DFT-PBE predicts that BaScSi (P4/nmm) (ISPIN = 1) has a mass per unit volume of 3.99 g/cc, a cohesive energy of 4.01 eV per atom and an electronic DOS g(E$_{F}$) of 1.19 per eV per atom.
DFT (r2SCAN) gives Ti3Mo2Si3 (P63/mcm) a mass per unit volume of 5.79 g/cc, a formation energy with respect to competing phases of 39 meV per atom, a cohesive energy of 5.59 eV per atom and an electronic DOS g(E$_{F}$) of 0.43 per eV per atom.
DFT-PBE gives YRu2 (Fd-3m) a mass per unit volume of 9.00 g/cc, a cohesive energy of 6.17 eV per atom and an electronic DOS g(E$_{F}$) of 1.24 per eV per atom.
Experiment gives LaC2 (I4/mmm) a density of 5.29 g/cm³ (tetragonal, 298 K). r2SCAN+rVV10 predicts that tetragonal LaC2 (I4/mmm) has a mass per unit volume of 5.32 g/cc, a formation energy with respect to competing phases of -17 meV per atom, a cohesive energy of 6.88 eV per atom and an electronic DOS g(E$_{F}$) of 0.33 per eV per atom.